DFT results

Crystal  Method  Bulk modulus [GPa]
trechmannite (AgAsS₂)  r²SCAN+rVV10  38